Formula; Symmetry; System; Theory; Remark; Result
PrN; P6₃mc, no. 186; -; r2SCAN; 4f moments left out; net moment 0.0 μB/atom
Na5AuSb2; Pmma; -; r2SCAN+rVV10; -; bulk modulus 25 GPa
Cs₂CrMoS₄; C2, no. 5; -; r2SCAN; -; "largest atomic moment 3.15 μB; magnetisation 0.00 T; lead of parallel spins over the best other order -2 meV per magnetic atom"
CsKNiAs₂; Pmma, no. 51; -; r2SCAN; -; net moment 0.0 μB/atom
Li₃AgGe; P6₃mc, no. 186; -; r2SCAN+rVV10; -; calculated band gap 0.0 eV
dolomite-type SrMg(CO₃)₂; -; -; the Bethe-Salpeter equation (on r2SCAN's bands); -; "binding energy of the lowest singlet exciton by the Bethe-Salpeter equation 3.249 eV; height of the first bright exciton above the lowest singlet 1521 meV; total oscillator strength of the first bright exciton 0.37 per nm³; best-polarised oscillator strength of the first bright exciton 0.6 per nm³; height of the lowest singlet exciton above the lowest triplet 300.0 meV"
EuGa2Te4; I422; -; PBE; -; net moment 0.0 μB/atom
ZrSiSb; P4/nmm, no. 129; compare: mixture; PBEsol against the same mixture; -; energy in PBEsol above the mixture of its competing phases -1 meV per atom
TiSnF₈; P4/mmm, no. 123; -; r2SCAN+rVV10; -; net moment 0.0 μB/atom
ScTaB₄; P6/mmm, no. 191; -; r2SCAN; -; energy of formation -0.9 eV/atom
HgNpO₄; Cmmm, no. 65; -; r2SCAN; -; net moment 0.0 μB/atom
Fe₃NbN₄; Pm3̄m, no. 221; -; r2SCAN; -; "largest atomic moment 3.48 μB; magnetisation 0.00 T; size of the spin polarisation at Fermi level 0.0 %; lead of parallel spins over the best other order -174 meV per magnetic atom"
NaMnO₂; I4₁/a, no. 88; -; r2SCAN; -; energy of formation -2.0 eV/atom
cinnabar-type HgSe; P3121; -; r2SCAN+D4; -; net moment 0.0 μB/atom
WTe2; P63mc; -; r2SCAN+D4; -; net moment 0.0 μB/atom
Co₃GaSn₂; P6/mmm, no. 191; -; r2SCAN; -; "gain of a non-collinear order over the lowest collinear one 0.0 meV per magnetic atom; gain of a non-collinear order with the crystal held 0.0 meV per magnetic atom; gain of a non-coplanar order over the lowest flat or collinear one 0.0 meV per magnetic atom; gain of the lowest order found, collinear or not, over the try's own 0.0 meV per magnetic atom; net moment per magnetic atom with spins free to turn 0.00 μB; magnetisation with spins free to turn 0.00 T"